Calculations on a neutral Ni vacancy (4-fold site) in tetragonal Ni₅CoS₈ (I4̄m2) (28-atom cell, from the pure elements) with r²SCAN yield a formation energy of 1.63 eV.
Calculations on a neutral Ti vacancy in tetragonal titanium(II) telluride (I4₁md) (36-atom cell, Te-rich) with PET-OMAD-S+D3(BJ) (machine-learned potential) yield a formation energy of -0.23 eV.
With r²SCAN, we obtain for a neutral Hf vacancy (next to 8 Ru) in tetragonal IrRu₂Hf₃ (P4/mmm) (24-atom cell, from the pure elements) a formation energy of 3.28 eV.
With GGA-PBEsol, we obtain for a neutral Ta vacancy in TaFe4Zn (F-43m) (24-atom cell, from the pure elements) a formation energy of 4.41 eV.
Calculations on a neutral Se vacancy (site 1 of 2) in monoclinic Ga₂In₂S₃Se₃ (C2) (30-atom cell, from the pure elements) with r²SCAN+D4 (remark: doubtful: it includes the strain energy of another functional's geometry) yield a formation energy of 2.70 eV.
Calculations on a neutral Cu vacancy (site 2 of 3) in tetragonal WNbCu₆Te₈ (P4̄m2) (32-atom cell, from the pure elements) with GGA-PBEsol yield a formation energy of 0.05 eV.
With HSE, we obtain for a neutral Mg interstitial in Ba2MgAu4Ge3 (P-4m2) (30-atom cell, from the pure elements) (remark: doubtful: it includes the strain energy of another functional's geometry) a formation energy of 0.99 eV.
With SevenNet-0 (machine-learned potential), we obtain for neutral interstitial F in hexagonal In₃PAs₂ (P6₃mc) (36-atom cell, from the pure elements) a formation energy of -2.57 eV.
With MACE-MPA-0 (machine-learned potential), we obtain for a neutral Sc-on-Zn antisite in cubic ZnSc₃O (Pm3̄m) (40-atom cell, from the pure elements) a formation energy of 1.95 eV.
With SevenNet-l3i5 (machine-learned potential), we obtain for a neutral Mn vacancy in MnCoGa2 (I4/mmm) (32-atom cell, from the pure elements) (remark: doubtful: it relaxed to a cell whose proportions differ from the given one's by over 8%) a formation energy of -0.47 eV.
Calculations on a neutral Se vacancy (site 5 of 7) in SnPt3SSe7 (P3m1) (48-atom cell, from the pure elements) with r²SCAN (remark: doubtful: it includes the strain energy of another functional's geometry) yield a formation energy of 2.06 eV.
Calculations on a neutral Ni vacancy (next to 8 Al, 5 Ni and 1 Pt) in PtNi3Al4 (I4/mmm) (32-atom cell, from the pure elements) with HSE (remark: doubtful: it includes the strain energy of another functional's geometry) yield a formation energy of 1.18 eV.
With r²SCAN+D3(BJ), we obtain for a neutral Ta-on-Mo antisite in VMo2TaS8 (Imm2) (24-atom cell, from the pure elements) a formation energy of -0.65 eV.
With SevenNet-l3i5 (machine-learned potential), we obtain for a neutral Zn vacancy (site 2 of 3) in orthorhombic Zn₅Pd₆Mg (Cmmm) (36-atom cell, from the pure elements) a formation energy of 1.51 eV.
Calculations on a neutral Fe vacancy in Zr4FeCu3 (P4/mmm) (32-atom cell, from the pure elements) with SevenNet-l3i5 (machine-learned potential) yield a formation energy of 1.46 eV.
Calculations on a neutral Nb-on-Rh antisite in cubic RhFeNb₆ (Pm3̄) (32-atom cell, from the pure elements) with HSE (remark: doubtful: it includes the strain energy of another functional's geometry) yield a formation energy of 2.06 eV.
Calculations on a neutral Pt-on-Rh antisite in Rh2Pt (P-3m1) (27-atom cell, Pt-rich) with r²SCAN yield a formation energy of -0.05 eV.
With DFT-LDA, we obtain for a neutral P self-interstitial in trigonal Ga₂In₂PSb₃ (P3m1) (32-atom cell, from the pure elements) (remark: doubtful: it includes the strain energy of another functional's geometry) a formation energy of 1.90 eV.
With r²SCAN, we obtain for a neutral Ba vacancy in tetragonal Cr₂CaBa₂O₆ (I4/mmm) (44-atom cell, from the pure elements) a formation energy of 5.55 eV.
With HSE, we obtain for a neutral Se-on-S antisite in Pb7S2Se2Te3 (C2/m) (42-atom cell, from the pure elements) a formation energy of -0.12 eV.
With rVV10, we obtain for a neutral S-on-Te antisite (site 2 of 5) in WMo3S3Te5 (Pm) (24-atom cell, from the pure elements) a formation energy of -0.99 eV.
Calculations on a neutral Cu vacancy in hexagonal BiCuBa (P6₃/mmc) (24-atom cell, from the pure elements) with r²SCAN yield a formation energy of -0.07 eV.
Calculations on a neutral Er vacancy in tetragonal Ir₂ErSi₂ (I4/mmm) (25-atom cell, from the pure elements) with r²SCAN (remark: doubtful) yield a formation energy of 5.02 eV.
Calculations on a neutral Ta vacancy (site 2 of 2) in MgTa3B8 (P6/mmm) (48-atom cell, from the pure elements) with HSE (remark: doubtful: it includes the strain energy of another functional's geometry) yield a formation energy of 2.52 eV.
With PET-OMat-S (machine-learned potential), we obtain for a neutral Bi vacancy (site 1 of 2) in CsRbMg2Bi2 (P4mm) (24-atom cell, from the pure elements) a formation energy of 2.44 eV.
Calculations on a neutral In vacancy (site 6 of 7) in trigonal GaIn₇Te₂Se₆ (P3m1) (48-atom cell, from the pure elements) with rVV10 yield a formation energy of 2.24 eV.
Calculations on a neutral Zr vacancy (site 1 of 3) in monoclinic Nb₄Zr₃N₇ (Cm) (42-atom cell, from the pure elements) with GGA-PBEsol yield a formation energy of 2.77 eV.
Calculations on a neutral O vacancy (next to 2 Bi and 2 Sc) in orthorhombic BiSc₂LaO₆ (Pmm2) (30-atom cell, from the pure elements) with GGA-PBEsol yield a formation energy of 4.14 eV.
Calculations on a neutral Zn-on-Ir antisite in YIrZn4 (F-43m) (24-atom cell, from the pure elements) with LAK (remark: doubtful: it includes the strain energy of another functional's geometry) yield a formation energy of 3.24 eV.
With GGA-PBEsol, we obtain for neutral interstitial N in rhombohedral Cu₃Ag₄ (R3̄m) (28-atom cell, Cu-rich) a formation energy of 1.00 eV.
With r²SCAN+SOC, we obtain for a neutral C vacancy (site 3 of 3) in orthorhombic Ti₂Hf₃C₅ (Immm) (30-atom cell, from the pure elements) (remark: doubtful: it includes the strain energy of another functional's geometry) a formation energy of 0.67 eV.
With r²SCAN+rVV10, we obtain for a neutral Ge vacancy (site 3 of 4) in SnGe7 (P-4m2) (32-atom cell, Ge-rich) (remark: doubtful: it includes the strain energy of another functional's geometry) a formation energy of 2.66 eV.